| Formula | Symmetry | Case | Method | Result |
|---|---|---|---|---|
| K2CuO2 | Immm | temperature: 300 | r2SCAN+U | 4-phonon to total scattering rate ratio τ_4ph⁻¹/τ_tot⁻¹ for heat-carrying modes (phonon BTE, r2SCAN+U, 300 K) 21.1 %; phonon mean free path at 50% cumulative lattice thermal conductivity at 300 K (BTE, r2SCAN+U) 7.0 nm |
| CuHg3O4 | P-4 | temperature: 300 | r2SCAN+U | 4-phonon to total scattering rate ratio τ_4ph⁻¹/τ_tot⁻¹ for heat-carrying modes (phonon BTE, r2SCAN+U, 300 K) 13.0 %; phonon mean free path at 50% cumulative lattice thermal conductivity at 300 K (BTE, r2SCAN+U) 12.4 nm |
| VOF | Pnma | temperature: 300 | r2SCAN+U | 4-phonon to total scattering rate ratio τ_4ph⁻¹/τ_tot⁻¹ for heat-carrying modes (phonon BTE, r2SCAN+U, 300 K) 3.9 %; phonon mean free path at 50% cumulative lattice thermal conductivity at 300 K (BTE, r2SCAN+U) 39.9 nm |
| CuCmO2 | R-3m | temperature: 300, grain: 50 | r2SCAN+U | 4-phonon to total scattering rate ratio τ_4ph⁻¹/τ_tot⁻¹ for heat-carrying modes (phonon BTE, r2SCAN+U, 300 K) 18.1 %; phonon mean free path at 50% cumulative lattice thermal conductivity at 300 K (BTE, r2SCAN+U) 14.0 nm; ratio of polycrystalline (50 nm grains) to single-crystal lattice thermal conductivity at 300 K in r2SCAN+U 66 % |
| Sr4Cu2O7 | P2_1/c | - | r2SCAN+U | 4-phonon to total scattering rate ratio τ_4ph⁻¹/τ_tot⁻¹ for heat-carrying modes (phonon BTE, r2SCAN+U, 300 K) 7.1 % |
| Ca2Tm2Cu5O10 | P2_1/c | temperature: 300 | r2SCAN+U | 4-phonon to total scattering rate ratio τ_4ph⁻¹/τ_tot⁻¹ for heat-carrying modes (phonon BTE, r2SCAN+U, 300 K) 10.4 %; phonon mean free path at 50% cumulative lattice thermal conductivity at 300 K (BTE, r2SCAN+U) 23.3 nm |
| AgCuVO4 | Pnma | temperature: 300 | r2SCAN+U | 4-phonon to total scattering rate ratio τ_4ph⁻¹/τ_tot⁻¹ for heat-carrying modes (phonon BTE, r2SCAN+U, 300 K) 24.1 %; phonon mean free path at 50% cumulative lattice thermal conductivity at 300 K (BTE, r2SCAN+U) 5.2 nm |
| Ni3MnO4 | Pm-3m | temperature: 300, grain: 20 | r2SCAN+U | 4-phonon to total scattering rate ratio τ_4ph⁻¹/τ_tot⁻¹ for heat-carrying modes (phonon BTE, r2SCAN+U, 300 K) 8.1 %; phonon mean free path at 50% cumulative lattice thermal conductivity at 300 K (BTE, r2SCAN+U) 198.0 nm |
| SrW2O6 | Pbcn | temperature: 300 | r2SCAN+U | 4-phonon to total scattering rate ratio τ_4ph⁻¹/τ_tot⁻¹ for heat-carrying modes (phonon BTE, r2SCAN+U, 300 K) 4.7 %; phonon mean free path at 50% cumulative lattice thermal conductivity at 300 K (BTE, r2SCAN+U) 31.0 nm |
| Na2PbNiO4 | P4122 | temperature: 300 | r2SCAN+U | 4-phonon to total scattering rate ratio τ_4ph⁻¹/τ_tot⁻¹ for heat-carrying modes (phonon BTE, r2SCAN+U, 300 K) 3.5 %; phonon mean free path at 50% cumulative lattice thermal conductivity at 300 K (BTE, r2SCAN+U) 75.5 nm |
| Pt2TiO6 | P2_12_12 | - | r2SCAN+U | 4-phonon to total scattering rate ratio τ_4ph⁻¹/τ_tot⁻¹ for heat-carrying modes (phonon BTE, r2SCAN+U, 300 K) 3.2 %; κ_lat/α_linear (300 K, r2SCAN+U) 3.75 MW/m |
| WOF2 | I4/m | temperature: 300 | r2SCAN+U | 4-phonon to total scattering rate ratio τ_4ph⁻¹/τ_tot⁻¹ for heat-carrying modes (phonon BTE, r2SCAN+U, 300 K) 13.2 %; phonon mean free path at 50% cumulative lattice thermal conductivity at 300 K (BTE, r2SCAN+U) 17.3 nm |
| BeCoCr4O8 | F-43m | temperature: 300 | r2SCAN+U | 4-phonon to total scattering rate ratio τ_4ph⁻¹/τ_tot⁻¹ for heat-carrying modes (phonon BTE, r2SCAN+U, 300 K) 4.0 %; phonon mean free path at 50% cumulative lattice thermal conductivity at 300 K (BTE, r2SCAN+U) 78.0 nm |
| Ti5V2O13 | P-1 | temperature: 300 | r2SCAN+U | 4-phonon to total scattering rate ratio τ_4ph⁻¹/τ_tot⁻¹ for heat-carrying modes (phonon BTE, r2SCAN+U, 300 K) 6.9 %; phonon mean free path at 50% cumulative lattice thermal conductivity at 300 K (BTE, r2SCAN+U) 35.8 nm |
| CdFe2F6 | P4_2/mnm | temperature: 300, grain: 50 | r2SCAN+U | 4-phonon to total scattering rate ratio τ_4ph⁻¹/τ_tot⁻¹ for heat-carrying modes (phonon BTE, r2SCAN+U, 300 K) 19.1 %; phonon mean free path at 50% cumulative lattice thermal conductivity at 300 K (BTE, r2SCAN+U) 11.0 nm; ratio of polycrystalline (50 nm grains) to single-crystal lattice thermal conductivity at 300 K in r2SCAN+U 75 % |
| Mn4B6O13 | I-43m | temperature: 300 | r2SCAN+U | 4-phonon to total scattering rate ratio τ_4ph⁻¹/τ_tot⁻¹ for heat-carrying modes (phonon BTE, r2SCAN+U, 300 K) 4.7 % |